{"compound": "monoclinic ReRbO2Cl4", "space_group": "#5", "system": "spin polarisation off", "method": "r²SCAN+rVV10", "ΔE_f [eV atom⁻¹]": -1.46}